Calculations on Ga2AlAs3 (space group C222_1) with PBE0@PBE yield a theoretical band gap of 1.99 eV. With PET-OMat-S (machine-learned potential), we obtain for NiMo2 (space group I4/mmm) (remark: without LO-TO splitting) a maximum zone-center phonon frequency (no LO-TO splitting) of 199 cm-1.